First-principles data

With DFT (r2SCAN), we obtain for an O atom (bonded to 1 In and 3 Zn; 3.86 Å from the defect) at interstitial H (charge -1; as H on metal; nearest metals In at 1.9 Å, Zn at 1.9 Å, Zn at 2.5 Å, In at 3.2 Å and In at 3.3 Å) in amorphous InGaZnO4 (cooled at 3 K/ps) (remark: not checked against measurements; a learned potential made the glass; usually not the lowest form at this charge; includes a lasting rearrangement of the glass; without the cell's charged background, about 0.2 eV higher per unit of positive charge; with the core hole its sign may differ) an initial-state O 1s core-level binding energy shift relative to the O average in the defect-free film of -0.09 eV and a change in the atom's initial-state O 1s binding energy on introducing the defect of -0.04 eV.